At the r²SCAN+rVV10//rev-vdW-DF2 level, CH₃(ads) on Ru(101̄5) (A = 1.35 nm²) shows an average E_ads at 0.7 adsorbates/nm², negative for exothermic adsorption of -2.60 eV, an average E_ads at 3.0 adsorbates/nm², negative for exothermic adsorption of -2.57 eV, an average E_ads at 4.4 adsorbates/nm², negative for exothermic adsorption of -2.40 eV, an average E_ads at 5.9 adsorbates/nm², negative for exothermic adsorption of -2.29 eV, an average E_ads at 7.4 adsorbates/nm², negative for exothermic adsorption of -2.23 eV and an average E_ads at 8.9 adsorbates/nm², negative for exothermic adsorption of -2.13 eV.